[ωB97M-V/SMD//B3LYP-D4 with 12 explicit outer waters and a learned potential's vibrations] aqueous conversion of [Ge(C2H3NO2)(OH)3]⁻ (trigonal bipyramidal, singlet, ligand bound by 1 O on N and 1 carbonyl O) to [Ge(C2H4NO2)(OH)4]⁻ (trigonal bipyramidal, singlet, ligand bound by 1 O on N, protonated at amide N), balanced by liquid water; ligand, in any protonation state: acetohydroxamate (remark: not checked against measurements; unsure by about 10 kJ/mol): standard Gibbs energy change at 25 °C = 11.0 kJ/mol
[optB88-vdW//rev-vdW-DF2] CCHCHCHCC* dissociation to CCCHCHCC* + H* at the (100) surface of rhodium (remark: the same calculation in rev-vdW-DF2 missed its lab check): activation energy (E_a) relative to the adsorbed reactant state = 0.66 eV
[HSE] alpha-quartz GeO2 in P3121, Hf on Ge's site next to N on O's site, charge +1, spin 1, about C1 symmetry, nucleus: Ge with 3 O at 1.73 Å and 1 N at 1.90 Å, 1.9 Å from the atom with the most spin (remark: the isotropic part lacks core polarization): ⁷³Ge principal hyperfine coupling constant of smallest magnitude = 15.5 MHz, principal HFCC A(⁷³Ge), intermediate in magnitude = 15.8 MHz, ⁷³Ge A-tensor eigenvalue of largest magnitude = 17.4 MHz
[DD-r2SCAN] A-La2O3, Fe substitutional on La, μ_tot(q = -1) = 4 μB, μ_tot(q = -2) = 3 μB (remark: it has rearranged away from the named sites; one vibration describes it poorly; the host also self-traps holes; such values missed their lab check): PL band width W(0 K) for hole capture by the -2 state = 0.37 eV
[HSE] zinc-blende GaP in F-43m, Si on Ga's site next to a vacancy of Ga, charge -1, spin 1/2, about C1 symmetry, nucleus: P with 3 Ga at 2.31 to 2.33 Å, 3.63 Å from the atom with the most spin: Voronoi atomic spin population ρ = 0.020 electrons, s-orbital spin population in the atom's PAW sphere = 0.002 electrons, N_p↑ − N_p↓ in the atom's PAW sphere = 0.010 electrons, d-orbital spin population in the atom's PAW sphere = 0.001 electrons
[LAK on r2SCAN geometries] amorphous indium gallium zinc oxide with an atomic ratio of In:Ga:Zn = 3:1:1, In atom (bonded to 6 O; 3.81 Å from the defect) at an O vacancy with one H 4.0 Å away (charge -1; as H on metal; the missing O was bonded to 2 In and 2 Zn; the metals nearest to the vacant site are Ga at 1.6 Å, In at 1.6 Å, Zn at 2.1 Å, Ga at 3.2 Å and Zn at 3.4 Å) (remark: such values missed their lab check, which had only other elements; a learned potential made the glass; it may ionize in a larger cell; metals trap two of the electrons, and in HSE06 such forms are almost never as stable as charge +1): C_Q(¹¹⁵In) = 161 MHz
[r²SCAN] amorphous indium gallium zinc oxide with an atomic ratio of In:Ga:Zn = 2:1:3, O atom (bonded to 2 In, 1 Ga and 1 Zn; 2.64 Å from the defect) at interstitial H (charge -1; as H on metal; nearest metals In at 1.8 Å, Ga at 1.9 Å, Zn at 2.5 Å, Zn at 3.2 Å and In at 3.3 Å) (remark: not checked against measurements; a learned potential made the glass; usually not the lowest form at this charge; includes a lasting rearrangement of the glass; without the cell's charged background, about 0.2 eV higher per unit of positive charge; with the core hole its sign may differ): O 1s BE shift (initial state only) vs. mean O BE of the defect-free film = -0.21 eV, initial-state ΔBE(O 1s) vs. the same atom without the defect = -0.17 eV
[HSE] V_Si near the interface of SiO2 on a strain-relaxed Si0.5Ge0.5(001) substrate, 1.8 Å into the Si0.5Ge0.5 from interface 2, at a site bonded to 1 Ge + 1 O + 2 Si (remark: one site in one model): total spin magnetic moment (q = 0) = 0.00 μB, shortest O-Si internuclear distance across the vacancy with the defect in charge state 0 = 1.69 Å
[r2SCAN+rVV10] amorphous GeS2, one CO molecule, at one cell's bottleneck, in a ring of 8 Ge and 8 S atoms, centred 2.48 Å from the nearest atom of the undisturbed glass, closest contact O to S 2.95 Å (remark: not checked against measurements; a learned potential made the glass): activation energy for permeation, from the gas phase to the top of the easiest path through the glass = 0.47 eV, migration energy E_m (deepest site to the peak of the lowest-barrier path across the glass) = 0.73 eV, ΔE_ZPE for the barrier to permeation = 0.03 eV
[PBEsol ΔSCF on r2SCAN+rVV10 geometries] bare β-Si3N4(0001), surface N atom (bonded to 2 Si, and to Si of the adsorbate; 0.2 Å below the adsorbate-free surface's top heavy atom) beside intact adsorbed Si(OEt)4, coverage 0.67 per nm² (remark: its lab check passed, but had no case like this; the surface is metastable, as it has a lower form; partly dissociated, with a bond stretched by over 18%): N 1s binding energy (referenced to the vacuum level of the adsorbate-free surface, calibrated to one measured line) = 403.34 eV, N 1s chemical shift referenced to the substrate's own N 1s line = 0.53 eV
[rev-vdW-DF2] surface reaction CH3NC(CH3)O(ads) + O(ads) → CH3C(O)NCH2(ads) + OH(ads) on Cu(111): d(C–H) at the transition state for the bond being cleaved = 1.54 Å, H···O distance in the TS geometry (bond making) = 1.10 Å, ν_imag of the transition state (magnitude, slab frozen) = 738 cm⁻¹, net Bader charge of the adsorbate at the transition state = -1.17 e, zero-point vibrational energy correction to the forward reaction barrier = -0.16 eV
[DD-r2SCAN] wurtzite GaN in P63mc, Be on Ga's site next to interstitial H, in its lowest form at each charge (remark: not checked against measurements): relaxation volume of the defect with charge 0 = -1.7 Å³, rate of change of formation energy with (001) in-plane biaxial tensile strain at charge 0 = 139 meV/%, slope of defect formation energy vs. axial tensile strain, uniaxial stress in the [100] direction, q = 0 = 47 meV/%